{"compound": "Sn2Te2Se", "space_group": "Cmc21", "system": "-1.5% uniaxial strain along [100]", "method": "GGA-PBEsol", "maximum first-shell bond length around selenium [Å]": 3.011, "mean lateral strain ε_lat [%]": 0.583}
{"compound": "Ge4SeTe3", "space_group": "Cm", "system": "-3.6% biaxial strain in the (001) plane, other dimensions held", "method": "HSE", "remark": "doubtful: two programs disagree under PBEsol", "maximum first-shell bond length around selenium [Å]": 2.635}
{"compound": "α-GeSe", "space_group": "Pnma", "method": "r2SCAN+rVV10", "maximum first-shell bond length around selenium [Å]": 2.562}
{"compound": "TiSn₂S₂Te₂Se₂", "space_group": "C2/m", "system": "-1% biaxial strain in the (100) plane", "method": "r2SCAN+D3(BJ)", "maximum first-shell bond length around selenium [Å]": 2.712, "lattice strain Δd/d_0 of the (100) planes [%]": 1.102}
{"compound": "IrSeBr", "space_group": "Pmmn", "method": "r2SCAN+D3(BJ)", "maximum first-shell bond length around selenium [Å]": 2.497}
{"compound": "Ta₂Se₃", "space_group": "P2₁/m", "system": "+0.75% biaxial strain in the (100) plane", "method": "r²SCAN", "maximum first-shell bond length around selenium [Å]": 3.093, "lattice strain Δd/d_0 of the (100) planes [%]": -0.484}
{"compound": "Cu₂HfSSe₂", "space_group": "C2/m", "system": "-1.2% uniaxial strain along [010]", "method": "HSE", "maximum first-shell bond length around selenium [Å]": 2.869, "mean lateral strain ε_lat [%]": 0.353}
{"compound": "C₂N₂Se", "space_group": "Cmce", "system": "at 2 GPa", "method": "r2SCAN+D3(BJ)", "maximum first-shell bond length around selenium [Å]": 1.851, "volumetric change [%]": -12.78}